{"formula": "Zn8S5Se2Te", "sg": "#156", "case": "(0001) biaxial strain, ε = +0.75%", "xc": "HSE06", "computed min. direct gap [eV]": 1.218, "median energy of optical excitations [eV]": 6.698}
{"formula": "AgCo4Ni3", "sg": "#12", "xc": "SevenNet-l3i5 (machine-learned potential)", "lowest q = 0 optical phonon frequency ν_opt (minus sign if imaginary) [cm-1]": 69.43}